Q: What does r2SCAN give for the (10-11) surface of Mn3Sb2 in R-3m (9.0 Å film) (remark: doubtful)?
A: The vacuum work function is 4.34 eV.

Task: estimate the SOGGA result for the (100) intermetallic U₂Fe₂Sn surface in P4/mbm (film thickness 10.8 Å).
Answer: vacuum work function 3.46 eV

Task: estimate the PBEsol result for the (100) intermetallic YCuBi₂ surface in P4/nmm (film thickness 9.0 Å).
Answer: vacuum work function 3.94 eV

Q: What does PBEsol give for a slab model of the (110) surface of intermetallic GdAl (~8 Å thick, outermost Al replaced by Ga)?
A: The vacuum work function is 3.41 eV.